When the gas-phase reaction TeMe(SH) → TeMe + SH is calculated with ωB97M(2)//PBE0-D3(BJ) (remark: not checked against measurements; spin-orbit coupling is treated only roughly), the BDE_298 is 220.9 kJ/mol.
When the gas-phase reaction VCl3(NCO) → VCl3 + NCO is calculated with ωB97M(2)//PBE0-D3(BJ) (remark: not checked against measurements), the BDE_298 is 332.1 kJ/mol.